PbS (No. 62), (0 1 1) surface plane, outermost layer S, subsurface Pb, from the bulk band edges
functional: r²SCAN+rVV10
ionization energy: 4.93 eV
expt.: PbS (Fm-3m): ionisation energy 5 eV (photoemission threshold)

Ag2CdSiSe3S (No. 8), missing sulfur atom
functional: HSE06
transition level above valence band (+2/0): 0.24 eV
transition level below conduction band (+2/0): 1.27 eV
transition level above valence band (0/-1): 1.34 eV
transition level below conduction band (0/-1): 0.17 eV

CoTeCl (No. 12)
functional: r²SCAN+rVV10
calculated least direct gap with spin-orbit coupling: 0.99 eV

V5S3Se (No. 87), randomly mixed alloy
functional: r2SCAN
formation energy: -1.02 eV/atom

CoIr4 (No. 87), (1 1 0) surface plane, outermost layer Ir, subsurface Ir and Ir
functional: r2SCAN
work function: 4.95 eV

α-GaPO4 (No. 152), substitutional fluorine impurity at the oxygen site, Wyckoff 6c, x = 0.13, y = 0.73, z = 0.8
functional: r²SCAN with HSE06 band edges
transition level above valence band (+1/-1): 4.52 eV
transition level below conduction band (+1/-1): 2.17 eV

Bi3AsS6 (No. 36), (1 1 0) surface plane, outermost layer S, subsurface Bi, from the bulk band edges
functional: HSE06
ionization energy: 5.90 eV

wurtzite GaN, diffusion of interstitial copper, charge state +1
functional: RPA+ on r²SCAN's orbitals
remark: this method missed its lab check
migration barrier (within the (0 0 1) plane): 0.78 eV

ilmenite-type ZnSnO3, missing oxygen atom
functional: r²SCAN with HSE06 band edges
remark: further charges may be stable
transition level above valence band (+2/+1): 2.51 eV
transition level below conduction band (+2/+1): 0.85 eV
transition level above valence band (+1/0): 2.54 eV
transition level below conduction band (+1/0): 0.81 eV

RuSi4P4 (No. 1), missing silicon atom, 1a site at (0.84, 0.97, 0.69)
functional: r²SCAN with HSE06 band edges
remark: further charges may be stable
transition level above valence band (0/-1): 1.16 eV
transition level below conduction band (0/-1): 1.08 eV
transition level above valence band (-1/-2): 1.66 eV
transition level below conduction band (-1/-2): 0.58 eV
transition level above valence band (-2/-3): 2.06 eV
transition level below conduction band (-2/-3): 0.18 eV

CdSiAsP (No. 24), substitutional aluminum impurity at the silicon site
functional: r²SCAN with HSE06 band edges
transition level above valence band (0/-1): 0.03 eV
transition level below conduction band (0/-1): 1.82 eV

4H-SiC, fluorine–carbon defect pair (F_C–C_Si)
functional: HSE06
net spin moment (charge +3): 0 μB
net spin moment (charge +2): 1 μB
net spin moment (charge +1): 0 μB
net spin moment (charge 0): 1 μB
net spin moment (charge -1): 0 μB
net spin moment (charge -3): 0 μB

perovskite CaFeO3 (No. 62), (0 1 0) surface plane, outermost layer O, subsurface Fe and, on the other side, outermost layer CaO, subsurface O
functional: r2SCAN
mean surface energy: 1.21 J/m²
mean tensile surface stress averaged over directions: 2.1 N/m

rock-salt PbPo, (1 1 0) surface plane, outermost layer a half layer of PbPo, subsurface PbPo, from the bulk band edges
functional: r²SCAN+rVV10
ionization energy: 4.66 eV

YScO2Se (P21/m), Y on Sc's site, in the growth that favours it most
functional: r²SCAN with HSE06 band edges
formation energy with Fermi level at valence band top (charge +1): 0.04 eV
formation energy with Fermi level at valence band top (charge 0): 0.07 eV

Gd5In3O (No. 140), (0 0 1) surface plane, outermost layer a half layer of Gd, subsurface InO
functional: r2SCAN
work function: 2.48 eV

Er2HfS5 (No. 62), missing sulfur atom, position 8d, fractional coordinates 0.1, 0.04, 0.66, growth limit with the lowest E_form for this defect
functional: r²SCAN with HSE06 band edges
remark: further charges may be stable
formation energy with Fermi level in mid gap: 0.23 eV

BaSr3Ir (No. 36)
functional: r²SCAN+rVV10
exfoliation energy: 42.7 meV/Å²
exfoliation energy: 259 meV/atom
layer states at Fermi level: 0.84 per eV per atom
layer work function: 2.48 eV
layer thickness between outermost nuclei: 4.94 Å

diamond-cubic Si (No. 227), diffusion of interstitial chromium, charge state +1, unpaired electrons: 5
functional: r2SCAN
migration barrier (in all three dimensions): 0.79 eV

NiCu (No. 166), (0001) surface plane, outermost layer Cu, subsurface Ni
functional: r2SCAN
moment within spheres of topmost atoms (Ni): 0.72 μB

Ir2Al5 (No. 194), (0001) surface plane, outermost layer a half layer of Al, subsurface 3 Al
functional: r2SCAN
surface energy: 1.46 J/m2

Si2N2O (Cmc21), P on Si's site
functional: PBE0
transition level above valence band (+1/-1): 5.07 eV

YBiSe3 (No. 11), substitutional fluorine impurity at the selenium site, 2e site (0.98, 0.25, 0.66)
functional: r²SCAN+rVV10 with HSE06 band edges
remark: further charges may be stable
transition level above valence band (+1/0): 1.48 eV
transition level below conduction band (+1/0): 0.44 eV

Cr0.25Fe0.75B4 (No. 58), randomly mixed alloy
functional: r2SCAN
mixing energy: -2.2 meV/atom
interaction parameter: -0.059 eV per shared site
net spin moment: 0.03 μB/atom
density: 4.53 g/cm³
volume above Vegard's law: 0.4 %